Computed values

Within r2SCAN+rVV10 with HSE06 band edges, Na<sub>2</sub>Te(111) on NiTiO<sub>3</sub>(0001) is found to have a valence band offset of Na<sub>2</sub>Te with respect to NiTiO<sub>3</sub> of 0.96 eV and a conduction band offset of Na<sub>2</sub>Te with respect to NiTiO<sub>3</sub> of -0.49 eV.

B substituting for Ge or Si at the SiO<sub>2</sub>/Si<sub>0.75</sub>Ge<sub>0.25</sub>(001) interface (1.66 x 10^14 cm^-2) was studied in HSE06 (remark: includes band bending; an idealized interface; this method failed its lab check), where its electron potential energy step due to the dopant, SiO<sub>2</sub> side minus Si<sub>0.75</sub>Ge<sub>0.25</sub> side equals 0.48 eV.

Mg<sub>2</sub>Ge(111) grown on TeO<sub>2</sub>(110) was studied in r2SCAN+rVV10, where its work of separation (WoS) equals 1.47 J/m^2, its d<sub>min</sub> (film–substrate) equals 1.91 Å and its interface dipole equals -0.22 eV.

Within r2SCAN+rVV10, P4/mmm MnGa(001) on P63/mmc Ti(10-11) is found to have a d<sub>min</sub> (film–substrate) of 2.71 Å.

Within r2SCAN+rVV10 with HSE06 band edges, the W<sub>2</sub>C(010)/BAs(110) contact (remark: this method failed a lab check: a barrier's change between two metals on one substrate) is found to have a Φ<sub>Bn</sub> of 1.61 eV and a Φ<sub>Bp</sub> of 0.15 eV.

WSe<sub>2</sub>(0001) grown on GaP(100) was studied in r2SCAN+rVV10, where its work of separation (WoS) equals 0.33 J/m^2, its d<sub>min</sub> (film–substrate) equals 3.02 Å and its interface dipole equals -0.36 eV.

Mo3V on amorphous Al2O3 was studied in r2SCAN (remark: a learned potential made the glass), where its work function Φ of the detached electrode equals 3.984 eV and its work of separation W<sub>sep</sub> without relaxation equals 2.421 J/m^2.

a substitutional C impurity (Ge or Si site) at the Ge-on-Si(001) interface (1.69 x 10^14 cm^-2) was studied in HSE06, where its E(Si site, interior of Si) − E(main interface site) equals 0.04 eV, its site energy when replacing a host atom in the third silicon atomic layer, with the main interface site taken as zero equals 0.01 eV, its substitutional impurity energy in the second atomic plane of silicon, referenced to the principal interface site equals 0.00 eV and its E(Ge site, interior of Ge) − E(main interface site) equals 0.39 eV.

a PdPb<sub>2</sub> contact on InP(100) was studied in r2SCAN with HSE06 band edges (remark: this method failed its lab check), where its Φ<sub>Bn</sub> equals 0.47 eV and its Φ<sub>Bp</sub> equals 0.87 eV.

Within r2SCAN+rVV10, Ti<sub>2</sub>AlC(0001) grown on Ni<sub>2</sub>Si(001) is found to have a work of separation (WoS) of 4.50 J/m^2, a d<sub>min</sub> (film–substrate) of 2.26 Å and a Φ(Ti<sub>2</sub>AlC) − Φ(Ni<sub>2</sub>Si) of 0.06 eV.

Nb(110) bonded to Si<sub>2</sub>N<sub>2</sub>O(010) was studied in r2SCAN+rVV10, where its interfacial distance equals 1.75 Å.

1L-HfS<sub>2</sub>/1L-Mo<sub>x</sub>W<sub>1−x</sub>Se<sub>2</sub> (x = 0.75) was studied in HSE06 with r2SCAN's spin-orbit shift, where its computed bandgap of Mo<sub>0.75</sub>W<sub>0.25</sub>Se<sub>2</sub> equals 1.776 eV and its computed bandgap of HfS<sub>2</sub> equals 2.007 eV.

Within r2SCAN+rVV10 with HSE06 band edges, the Ta(110)/LiNbO<sub>3</sub>(11-20) contact (remark: this method failed a lab check: a barrier's change between two metals on one substrate) is found to have a Φ<sub>Bn</sub> of 0.86 eV and a Φ<sub>Bp</sub> of 4.18 eV.

Within r2SCAN+rVV10, Fdd2 Y3Ge5(010) on P-6m2 MoP(0001) is found to have a work of separation (WoS) of 3.37 J/m^2, a d<sub>min</sub> (film–substrate) of 2.54 Å and a Φ(Y<sub>3</sub>Ge<sub>5</sub>) − Φ(MoP) of -0.22 eV.

Within r2SCAN+rVV10 with HSE06 band edges, YPtSb(110) on cubic C(111) is found to have a valence band offset of YPtSb with respect to C of 1.21 eV and a conduction band offset of YPtSb with respect to C of -3.45 eV.

Hf(0001) bonded to KCl(001) was studied in r2SCAN+rVV10, where its interfacial distance equals 2.97 Å.

Within r2SCAN, a TiOs contact on 3C-SiC(100) is found to have an interface energy of 2.03 J/m^2.

Within r2SCAN+rVV10 with HSE06 band edges, 1L-Bi<sub>2</sub>Se<sub>3</sub>/1L-phosphorene (remark: unreliable, as it has next to no gap; this method failed a lab check: barrier for holes) is found to have a valence band offset of phosphorene with respect to Bi<sub>2</sub>Se<sub>3</sub> of 0.887 eV.

Pt(001) on Nb2O5(110) (B-type pentoxide structure) was studied in r2SCAN+rVV10 (remark: this method failed a lab check: a work of adhesion's change between two substrates), where its interfacial cleavage energy equals 1.11 J/m^2, its min(W<sub>sep</sub>, 2γ_metal) equals 1.11 J/m^2 and its equilibrium contact angle equals 124 °.

the hexagonal NbN(10-11)/trigonal GeO<sub>2</sub>(10-10) contact was studied in r2SCAN+rVV10 with HSE06 band edges (remark: this method failed a lab check: a barrier's change between two metals on one substrate), where its Φ<sub>Bn</sub> equals 0.73 eV and its Φ<sub>Bp</sub> equals 4.70 eV.

an YSe contact on BAs(001) was studied in r2SCAN, where its interface energy equals 0.06 J/m^2.

Within r2SCAN+rVV10, Ru(0001) on BeAl2O4(100) (olivine structure) (remark: this method failed a lab check: a work of adhesion's change between two substrates) is found to have an interfacial cleavage energy of 1.74 J/m^2, a min(W<sub>sep</sub>, 2γ_metal) of 1.74 J/m^2 and an equilibrium contact angle of 118 °.

Within r2SCAN+rVV10 with HSE06 band edges, Fm-3m KBr(100) on P63/mmc InGaO3(10-12) is found to have a valence band offset of KBr with respect to InGaO<sub>3</sub> of 1.36 eV and a conduction band offset of KBr with respect to InGaO<sub>3</sub> of 3.58 eV.

Fe(110) bonded to ZrN(110) was studied in r2SCAN+rVV10, where its interfacial cleavage energy equals 3.84 J/m^2, its min(W<sub>sep</sub>, 2γ_metal) equals 3.84 J/m^2, its equilibrium contact angle equals 69 ° and its interfacial distance equals 2.13 Å.